When LiSbTe2 (P-421m, tetragonal) is calculated with SevenNet-0 (machine-learned potential) (remark: doubtful: it relaxed to a cell whose proportions differ from the given one's by over 8%), the volume is 31.3 Å³/atom.